Calculated properties

PtPd$_{5}$Fe$_{2}$ (Pbam); r²SCAN; resistivity times mean free path along worst axis 14.1 ×10⁻¹⁶ Ω m²; spin polarisation of current 61 %
Ir$_{3}$Co (Pmmm); r²SCAN; resistivity times mean free path along worst axis 10.5 ×10⁻¹⁶ Ω m²
InPd$_{3}$Ca$_{2}$Ge$_{4}$ (P$\bar{4}$m2); r²SCAN; resistivity times mean free path along worst axis 21.3 ×10⁻¹⁶ Ω m²
CuSnP2 (I-42d); r²SCAN; resistivity times mean free path along worst axis 15.4 ×10⁻¹⁶ Ω m²
ordered SrPt$_{2}$Sn$_{0.5}$Ge$_{1.5}$ (P$\bar{4}$m2); r²SCAN; resistivity times mean free path along worst axis 47.9 ×10⁻¹⁶ Ω m²
AlNi$_{14}$Mn (P4/mmm); r²SCAN; resistivity times mean free path along worst axis 10.0 ×10⁻¹⁶ Ω m²; spin polarisation of current 68 %
CaIn2Sb2 (R-3m); r²SCAN+rVV10; resistivity times mean free path along worst axis 401 ×10⁻¹⁶ Ω m²
Au$_{2}$NiCa$_{8}$ (C2/m); r²SCAN; resistivity times mean free path along worst axis 38.2 ×10⁻¹⁶ Ω m²